DFT results

ordered Mg0.5Zn0.5O (No. 166) (uniaxial strain ∥ [0001]: +4.5%) was studied in rigid-ion Morse (force field), where its energy difference ΔE with respect to the unstrained lattice equals 16.59 meV per atom and its stress along the uniaxial loading direction (positive for tension) equals 12.94 GPa.
Within Stillinger-Weber (force field), ordered CdS0.25Se0.75 (No. 8) (uniaxial strain ∥ [010]: +1%) is found to have an energy difference ΔE with respect to the unstrained lattice of 0.715 meV per atom and a stress along the uniaxial loading direction (positive for tension) of 0.843 GPa.
Within CHGNet 0.3.0 (machine-learned potential), otavite (CdCO3) (R-3c) (+3% biaxial strain in the (0001) plane) is found to have an energy difference ΔE with respect to the unstrained lattice of 6.680 meV per atom and a ⟨σ∥⟩ (tension positive) of 2.883 GPa.
Within DFT-PBE, a sheet of InGaSSe (+1.2% uniaxial strain in its plane, at right angles to a shortest lattice vector) is found to have an energy difference ΔE with respect to the unstrained lattice of 0.537 meV per atom and an in-plane uniaxial stress (+ tensile, − compressive) of 0.601 N/m.
Within PET-MAD-S 1.6 (machine-learned potential), In4BaSi3 (No. 123) (uniaxial strain ∥ [100]: +1.6%) is found to have an energy difference ΔE with respect to the unstrained lattice of 0.384 meV per atom and a stress along the uniaxial loading direction (positive for tension) of 0.341 GPa.
orthorhombic platinum monosilicide (No. 62) (biaxially strained by +2.4% in the (001) plane) was studied in MACE-MPA-0 (machine-learned potential), where its energy difference ΔE with respect to the unstrained lattice equals 12.11 meV per atom and its ⟨σ∥⟩ (tension positive) equals 4.983 GPa.
Within PET-OMat-S (machine-learned potential), Nb3TiC2N2 (No. 156) (biaxially strained by +0.5% in the (0001) plane) is found to have an energy difference ΔE with respect to the unstrained lattice of 0.946 meV per atom and a ⟨σ∥⟩ (tension positive) of 2.746 GPa.
Within PET-MAD-S 1.6 (machine-learned potential), ordered Ge0.25Si0.75 (No. 42) (biaxially strained by +2% in the (100) plane) is found to have an energy difference ΔE with respect to the unstrained lattice of 8.513 meV per atom and a ⟨σ∥⟩ (tension positive) of 3.060 GPa.
Within PBE+D3(BJ), In6TeSSe4 (No. 8) (biaxially strained by -3.6% in the (001) plane) is found to have an energy difference ΔE with respect to the unstrained lattice of 13.45 meV per atom and a ⟨σ∥⟩ (tension positive) of -2.171 GPa.
Within PET-OMat-S (machine-learned potential), Si4Ge3C (No. 215) (biaxially strained by +3% in the (111) plane) is found to have an energy difference ΔE with respect to the unstrained lattice of 19.92 meV per atom and a ⟨σ∥⟩ (tension positive) of 5.618 GPa.
wurtzite cadmium(II) selenide (No. 186) (ε = +1% along [0001], all other strain components zero) was studied in PBEsol+D3(BJ), where its energy difference ΔE with respect to the unstrained lattice equals 0.775 meV per atom and its stress along the uniaxial loading direction (positive for tension) equals 0.901 GPa.
Within PET-OMAD-S+D3(BJ) (machine-learned potential), Al3Ga2Sc2N7 (No. 8) (-3.6% equibiaxial strain in (001), other strain components zero) is found to have an energy difference ΔE with respect to the unstrained lattice of 48.49 meV per atom and a ⟨σ∥⟩ (tension positive) of -25.40 GPa.